First-principles data

Sb on N's site in wurtzite AlN [P63mc] (charge -1, spin 1/2, about Cs symmetry, nucleus: Al with 3 N at 1.92 to 1.93 Å, 1 Sb at 2.41 Å and 2 Al at 2.61 to 2.63 Å, with the most spin) was studied in HSE06, where its quadrupole coupling constant C_Q(²⁷Al) equals -6.37 MHz, its nuclear quadrupole coupling asymmetry η equals 0.32, its local spin population from Voronoi analysis equals 0.294 electrons, its s-orbital spin population in the atom's PAW sphere equals 0.035 electrons, its spin-up minus spin-down p occupation in the atom's PAW sphere equals 0.068 electrons and its d-projected spin magnetization within the atom's PAW sphere equals 0.023 electrons.